MnP-type CrP(010) surface, 7.5 Å film / MACE-MPA-0 (machine-learned potential) / E_surf: 1.9 J/m²
NaLiNb2O6 (#146), Mg incorporated on the Li sublattice, 1 in 4 / DFT-PBEsol / lattice parameter a: 5.333 Å / cell length c: 13.79 Å / ⟨dNN⟩ (dopant site, 6-fold coordination): 2.152 Å / lattice volume change on a per-atom basis: -0.207 %
SnSi2O6 (#5) / DFT-PBEsol / volume per atom: 14 Å³/atom
Ti8Mn4BeOs3 (#221) / DFT-PBEsol (remark: doubtful) / N(E) within ~0.4 eV of EF: 0.839 states/eV per atom / spin polarisation in the vicinity of the Fermi level: -15.34 % / maximum local spin moment: 0.465 μ_B
BaGa5 (#191) / DFT-r2SCAN / N(E) within ~0.4 eV of EF: 0.415 states/eV per atom
MgSnCTe, (11-20)-oriented slab, about 8 Å thick (on the ordered crystal's own axes), with Se for the outermost Te / DFT-HSE06 / ionisation energy: 4.8 eV
ordered In0.5Ga0.5Se, 2D sheet / DFT-PBE / CBM effective mass: 0.17 m₀
ZrTiInC (#187), neutral N interstitial, 32-atom cell, from the pure elements / LAK (remark: doubtful: it includes the strain energy of another functional's geometry) / defect formation energy: 0.2 eV